{"formula": "Si3N4 on Si(001)", "case": "Si atom (bonded to 1 N at 1.78 Å and 3 Si at 2.36 to 2.55 Å; 2.5 Å from the defect's centre; 1.5 Å into the Si from the interface) at a Si vacancy (charge -1; spin moment 1 μB; 3.8 Å into the Si from the interface) in a stack", "xc": "HSE06", "remark": "one small model of the interface; atoms move off their sites", "IAO partial charge on Si in the ground state [e]": 0.34}
{"formula": "Si(001)–Si4O5N2 interface", "case": "Si atom (bonded to 4 O at 1.62 to 1.63 Å; 1.8 Å from the defect's centre; 4.2 Å into the amorphous Si4O5N2 from the interface) at an N vacancy (charge 0; spin moment 1 μB; 3.0 Å into the amorphous Si4O5N2 from the interface) in a stack", "xc": "HSE06", "remark": "one small model of the interface; atoms move off their sites", "IAO partial charge on Si in the ground state [e]": 1.81}
{"formula": "ZrO2 on SiO2/Si(001)", "case": "Si atom (bonded to 1 H at 1.60 Å and 3 Si at 2.33 to 2.34 Å; bonded to the added H; 7.0 Å into the Si from the Si/SiO2 interface at the channel's upper face) at interstitial H (charge +1; 7.8 Å into the Si from the Si/SiO2 interface at the channel's lower face) in a stack", "xc": "HSE06", "remark": "one small model of the interface", "IAO partial charge on Si in the ground state [e]": 0.22}
{"formula": "La-doped HfO2/SiO2 gate stack on Si(001)", "case": "Si atom (bonded to 1 O at 1.64 Å, 1 Cl at 2.04 Å and 2 Si at 2.36 to 2.37 Å; bonded to the added Cl; 0.5 Å into the Si from the Si/SiO2 interface at the channel's lower face) at a Si dangling bond (backed by two Si and one O) with added Cl (charge 0; 0.4 Å into the amorphous SiO2 from the Si/SiO2 interface at the channel's lower face) in a stack", "xc": "HSE06", "remark": "one small model of the interface", "IAO partial charge on Si in the ground state [e]": 0.86}
{"formula": "orthorhombic Hf0.5Zr0.5O2(100) on amorphous SiO2", "case": "Si atom (bonded to 3 O at 1.74 to 1.93 Å; 3.2 Å from the defect's centre; 1.1 Å into the amorphous SiO2 from the interface) at an O vacancy with 2 La in place of Hf and Zr beside it (charge -2; 0.8 Å into the orthorhombic Hf0.5Zr0.5O2 from the interface) in a stack", "xc": "HSE06", "remark": "one small model of the interface; the alloy is an ordered stand-in", "IAO partial charge on Si in the ground state [e]": 0.79}
{"formula": "HfO2/SiO2 on Si0.75Ge0.25(001) strained to Si", "case": "Si atom (bonded to 3 Si at 2.35 to 2.41 Å; 2.2 Å from the defect's centre; 7.3 Å into the Si0.75Ge0.25 from the Si0.75Ge0.25/SiO2 interface at the channel's lower face) at a Si vacancy (charge -1; spin moment 1 μB; 7.3 Å into the Si0.75Ge0.25 from the Si0.75Ge0.25/SiO2 interface at the channel's upper face) in a stack", "xc": "HSE06", "remark": "one small model of the interface; the alloy is an ordered stand-in", "IAO partial charge on Si in the ground state [e]": -0.08}
{"formula": "Si3N4 on the polar faces of GaN", "case": "Si atom (bonded to 3 N at 1.73 to 1.80 Å; 1.7 Å from the defect's centre; 4.5 Å into the amorphous Si3N4 from the interface at the Ga face (0001) of GaN) at an N vacancy (charge 0; spin moment 1 μB; 3.4 Å into the amorphous Si3N4 from the interface at the Ga face (0001) of GaN) in a stack", "xc": "HSE06", "remark": "one small model of the interface", "IAO partial charge on Si in the ground state [e]": 1.06}
{"formula": "monoclinic HfO2(001) slab supported on non-crystalline SiO2", "case": "Si atom (bonded to 1 H at 1.50 Å and 3 O at 1.61 to 1.63 Å; bonded to the added H; 1.1 Å into the amorphous SiO2 from the interface) at interstitial H (charge -1; 0.5 Å into the amorphous SiO2 from the interface) in a stack", "xc": "HSE06", "remark": "one small model of the interface", "IAO partial charge on Si in the ground state [e]": 1.62}